{"formula": "CdHg3STe3", "sg": "Amm2", "case": "+1.6% biaxial strain in the (001) plane", "xc": "DFT-r2SCAN", "strain energy per atom [meV atom⁻¹]": 1.794, "mean in-plane normal stress in the tension-positive convention [GPa]": 0.529}
{"formula": "LiIrTe2", "sg": "P6_3/mmc, no. 194", "xc": "DSH", "computed bandgap [eV]": 0.84}
{"formula": "Cd4Zn3S6Se", "sg": "R3m", "case": "-1% biaxial strain in the (0001) plane", "xc": "DFT-HSE06", "out-of-plane strain normal to (0001) [%]": 0.719}
{"formula": "Cu2SiS3", "sg": "Cmc21", "xc": "DFT-r2SCAN", "lowest ω_opt(Γ) (< 0 if imaginary) [1/cm]": 68.89}